In4PSb3 (space group R3m, No. 160) was studied in PET-OMAD-S (machine-learned potential), where its shear modulus (Hill average) equals 20.60 GPa, its Young's modulus (Hill average) equals 53.65 GPa, its elastic constant C11 equals 75.49 GPa, its elastic constant C12 equals 29.49 GPa, its elastic constant C13 equals 28.32 GPa and its elastic constant C33 equals 83.99 GPa.

BiLiS (space group P21/m, No. 11) was studied in vdW-DF3-opt2, where its shear modulus (Hill average) equals 14.16 GPa, its Young's modulus (Hill average) equals 35.80 GPa, its Poisson's ratio (Hill average) equals 0.264, its longitudinal speed of sound in a polycrystal equals 2.797 km/s, its transverse speed of sound in a polycrystal equals 1.584 km/s and its elastic Debye temperature equals 181.0 K.